harmonic transition-state theory on rev-vdW-DF2 run on Langmuir–Hinshelwood step HCOOH* + F* → HCOO* + HF* on the (110) surface of Mo precovered with 10.7 F per nm², simulation cell of 1.12 nm² in the surface plane (remark: this method missed its lab check on clean surfaces' barriers; an adsorbed state may be short-lived; the layer rearranges into a higher form than its reference, and a lower one may exist; the layer has a lower arrangement that the search missed) finished: lg(k_rev/s⁻¹) at 300 °C, site-normalised, unit coverages = 10.1
harmonic transition-state theory on r²SCAN+rVV10//rev-vdW-DF2 run on reaction Mo((CH3)3CN)2(N(CH3)2)2(NH)* + H* → Mo((CH3)3CN)2(N(CH3)2)(NH)* + HN(CH3)2* on Mo/N-terminated β-Mo2N(001) (remark: the same calculation in rev-vdW-DF2 missed its lab check on barriers; the program warned about an electronic state) finished: lg(k_rev/s⁻¹) at 300 °C, site-normalised, unit coverages = -15.8
harmonic transition-state theory on RPBE//rev-vdW-DF2 run on elementary step CHCHC* → C2H2* + C* on the Si-terminated (111) surface of C54-TiSi2 (remark: the surface itself rearranges; the saddle has no imaginary mode on a rigid slab) finished: lg(k_rev/s⁻¹) at 300 °C, site-normalised, unit coverages = 1.4
harmonic transition-state theory on RPBE//rev-vdW-DF2 run on NH3_ads + I_ads → NH2_ads + HI_ads on the Si termination of hexagonal MoSi2(10-11) finished: lg(k_rev/s⁻¹) at 300 °C, site-normalised, unit coverages = 7.3
harmonic transition-state theory on RPBE//rev-vdW-DF2 run on dissociation of adsorbed SiH2 into adsorbed SiH and H on Ru(0001) finished: lg(k_rev/s⁻¹) at 300 °C, site-normalised, unit coverages = 12.2